Computed values

Compound & Symmetry & Case & Method & Result \\
\hline
tetragonal Ta8CoSi3 & P4/nnc, tetragonal & - & r2SCAN+rVV10 & work of adhesion to Cu(111) by r2SCAN+rVV10 4.62 J/m²; wetting ratio with Cu(111) by r2SCAN+rVV10 1.24 \\
hexagonal Hf4Ta2GaC5 & P63/mmc, hexagonal & partner: Cu(111) & r2SCAN+rVV10 & work of adhesion to Cu(111) by r2SCAN+rVV10 4.61 J/m² \\
Ta3CN2 & P-62m & partner: Cu(111), face: (0 0 1) & r2SCAN+rVV10 & work of adhesion to Cu(111) by r2SCAN+rVV10 4.61 J/m²; wetting ratio with Cu(111) by r2SCAN+rVV10 1.24 \\